First-principles data

r²SCAN gives neutral antisite aluminum on the strontium sublattice (Al_Sr) in AlSr [Cmcm] (32-atom cell) a DOS within ~0.4 eV of E_F of 0.595 states/eV per atom.
M05-2X gives Cr2CuAgSbS6 [C2] a largest atomic spin magnetic moment of 3.138 μ_B.